According to HSE06 without dispersion (on r2SCAN+rVV10's structures), Al2Si4O10(O2) (P-1, #2) (scheme: MBD-FI, parts: layers) has an exfoliation energy (HSE06, no vdW correction) of -3.0 meV/Å².
At the HSE06 without dispersion (on r2SCAN+rVV10's structures) level, rhombohedral Bi2Te3 (R-3m) (scheme: MBD-FI, parts: layers) shows an exfoliation energy (HSE06, no vdW correction) of 1.6 meV/Å².
According to HSE06 without dispersion (on r2SCAN+rVV10's structures), Sn3Te4 (R-3m) (scheme: MBD-FI, parts: layers) has an exfoliation energy (HSE06, no vdW correction) of 4.2 meV/Å².
At the the tool for HSE06 with many-body dispersion level, CaC (C2/m, #12) (scheme: MBD-FI, parts: layers) shows an exfoliation energy (HSE06, no vdW correction) of 64.8 meV/Å².
According to HSE06 without dispersion (on r2SCAN+U+rVV10's structures), rhombohedral CrCl3 (scheme: MBD-FI, parts: layers) has an exfoliation energy (HSE06, no vdW correction) of -2.8 meV/Å².
According to HSE06 without dispersion (on r2SCAN+D4's structures), Sb(TeO3)Cl (Pnma, #62) (scheme: MBD-FI, parts: layers) has an exfoliation energy (HSE06, no vdW correction) of 11.5 meV/Å².
According to HSE06 without dispersion (on r2SCAN+rVV10's structures), NbPdTe2 (P2_1/c, #14) (scheme: MBD-FI, parts: layers) has an exfoliation energy (HSE06, no vdW correction) of 1.9 meV/Å².
According to HSE06 without dispersion (on r2SCAN+rVV10's structures), Ta5Se2 (I4/mmm, #139) (scheme: MBD-FI, parts: layers) has an exfoliation energy (HSE06, no vdW correction) of 2.4 meV/Å².
According to HSE06 without dispersion (on r2SCAN+rVV10's structures), 2H-WSe2 (P6_3/mmc, #194) (scheme: MBD-FI, parts: layers) has an exfoliation energy (HSE06, no vdW correction) of -2.2 meV/Å².